When tungsten impurity at the CSL Σ5 (210)[001] symmetric tilt boundary in fcc copper (solute at its minimum-energy site, area per solute 0.86 nm²) is calculated with r2SCAN, the shortest W-Cu distance from the solute is 2.62 angstrom, the Bader charge of the W solute is 0.62 e, the Hirshfeld spin moment of the W solute is 0.00 μB and the volume of the Voronoi polyhedron around the W solute is 13.8 Å3.